Formula & System & Theory & Remark & Result \\
\hline
gas-phase reaction VI2 → VI + I & - & ωB97M(2)//PBE0-D3(BJ) & - & bond dissociation enthalpy at 298 K 329.0 kJ/mol \\
α-cristobalite SiO2(101) with 4.9 single silanols per nm² & reaction O-WF5* + H2O + H2O → O-WF4(OH)* + HF + H2O (co-reactant's ligand exchange; following O-H* + WF6 → O-WF5* + HF; the grafted W is bonded to one O of the surface), 1.63 nm² cell & RPBE//r2SCAN+rVV10 & not checked against measurements & co-adsorption energy of both molecules before reaction (negative if bound) -0.74 eV; reaction energy (from the separated reactants to the separated products) 0.23 eV; reaction energy (from the separated reactants to the separated products, at the best site found) 0.20 eV; reaction energy (from the separated reactants to the adsorbed products, before desorption) -0.63 eV; desorption energy of both gaseous products 0.87 eV \\
polar orthorhombic (Pca21) Hf0.5Zr0.5O2 with Sn on 6.25% of the cation sites & stress-free, one quasi-random Hf15Zr15Sn2O64 cell, uniform polarization reversal with the polar and spacer layers swapping roles & r2SCAN+rVV10 & this method missed its lab check; another path to the same state is lower; real films switch at far lower fields & intrinsic coercive field from the path's steepest slope (forward) 13.5 MV/cm; intrinsic coercive field from the path's steepest slope (backward) 13.8 MV/cm \\
intermediate of the gas-phase oxidative addition Rh(MeCp) + H2 → RhH2(MeCp) & triplet electronic state, with both the bonds the reaction breaks and those it forms & PW6B95-D3(BJ)//ωB97X-D3(BJ) & not checked against measurements & enthalpy at 298 K relative to the separated reactants -68.9 kJ/mol \\
Si0.5Ge0.5(100)-(2×1), with one H on each dimer atom & etch step (*Ge)(*GeH)(*Si)SiH + HF(g) + H2O(g) → (*Ge)(*GeH)(*Si)SiF + H2(g) + H2O(g) (HF replacing H, with H2O as the proton's relay), at a site where one Si atom starts bonded to H at 1.49, Si at 2.36, Ge at 2.40, Ge at 2.45 Å, 1.22 nm² cell & RPBE//r2SCAN+rVV10 & r2SCAN+rVV10 missed its lab check on barriers; one random arrangement of the alloy & activation barrier (from the adsorbed state) 0.94 eV; transition-state energy (relative to the separated reactants) 1.00 eV; reverse barrier (from the adsorbed products) 1.77 eV; overall barrier (largest rise from any state to a later one, desorption included) 1.00 eV \\
a (111) superlattice of perovskite SrTiO3 and CaHfO3 & 2 and 2 cation planes in turn, stress-free & r2SCAN+rVV10 & not checked against measurements & energy relative to 0.5 perovskite SrTiO3 + 0.5 perovskite CaHfO3 129.9 meV per formula unit \\
amorphous Al2O3 with 7.2 OH per nm² & MoO2Cl2 adsorbed on a full inhibitor layer of isopropanol (bound by iPrOH + OH* → C3H7O* + H2O; 3.6 per nm²), less one molecule per cell,, 1.11 nm² cell & transition-state theory on rev-vdW-DF2//r2SCAN+rVV10 & not checked against measurements; one patch of a glass that a learned potential made; the slab has a lower form; with estimated vibrations & Arrhenius activation energy of molecular desorption (400 °C) 1.02 eV; log10 of the rate constant of molecular desorption in s⁻¹ (250 °C) 8.1; log10 of the rate constant of molecular desorption in s⁻¹ (400 °C) 10.3; log10 of the rate constant of molecular desorption in s⁻¹ (550 °C) 11.7 \\
the gas-phase dissociative electron attachment e⁻ + GeHMe2 → GeHMe⁻ + CH3 & - & B2GP-PLYP-D3(BJ)//ωB97X-D3(BJ) & not checked against measurements & thermochemical threshold energy at 0 K 1.39 eV \\
one fluorine atom introduced into the amorphous Ti35Si22N43 structure & in one cell, at the highest saddle of the easiest endless path, with nearby atoms Si 1.76, Ti 2.27, Ti 2.50, Ti 2.73 Å away, without zero-point energy & r2SCAN & not checked against measurements; for H in metallic glasses such barriers are mostly above the measured ones; a learned potential made the glass & activation energy of permeation (per atom, from F2 gas) -1.53 eV; activation energy of diffusion 2.78 eV \\
C diffusion along the Σ3(112)[1-10] symmetric tilt GB in bcc Mo & - & RPBE & the same calculation in r2SCAN missed its lab check & migration barrier of the interstitial C (along [1-10]) 1.88 eV; migration barrier of the interstitial C (along [11-1]) 2.09 eV \\
Ru(0001)-p(2×2)-O (θ = 1/4, hcp sites) & N atom (in C4H12N2Si; bonded to 2 C and Si) of reacted SiH2(NMe2)2 (split into C4H12N2Si (on O and Ru) and 2 × H (on Ru)), areal coverage of 0.99 per square nanometer & r2SCAN+rVV10 & other products may be lower & shortest bond length N-C 1.45 Å; longest bond length N-C 1.46 Å; bond length N-Si 1.71 Å; height above the adsorbate-free surface's top heavy atom 2.4 Å \\
Si adatom on the mixed Ni–Si termination of L1_2-type Ni3Si(110) & bulk-terminated, minimum-surface-energy termination & RPBE & the same calculation in r2SCAN missed its lab check on pure metals' adatoms; a lower path may exist; uses lower magnetic states in which it wasn't relaxed & migration barrier (across [001]) 1.37 eV; activation energy of diffusion, formation plus migration (across [001], stoichiometric crystal at 300 °C) 2.32 eV \\
amorphous TiO2 with 4.1 OH per nm² & reaction MoF6 → MoF5* + F*, 1.46 nm² cell & optB88-vdW//r2SCAN+rVV10 & r2SCAN+rVV10 missed its lab check on barriers; a lower path may exist; one patch of a glass that a learned potential made & activation barrier (from the adsorbed state) 0.42 eV; transition-state energy (relative to the separated reactants) -0.35 eV \\
(-103) twinning interface in monoclinic HfO2 & - & r2SCAN & not checked against measurements; a lower structure may exist; may depend on the cell's size & work of separation to the crystal's plain, relaxed faces 3.12 J/m² \\
diamond cubic silicon & carbon-vacancy complex, charge -1, spin 1/2, about Cs symmetry, nucleus: Si with 4 Si at 2.34 to 2.38 Å, 5.91 Å from the atom with the most spin, mean of 2 alike & r2SCAN on HSE06 geometries & - & net spin on the atom (in its Voronoi cell) 0.026 electrons \\
an O vacancy in amorphous In2O3 & 180-atom sample no. 1 & HSE06 (relaxed in HSE06) & a learned potential made the glass; not checked against measurements; corrected for the glass's own relaxation; a lower path may be missing & long-range migration barrier from the deepest site (charge +2) 0.94 eV \\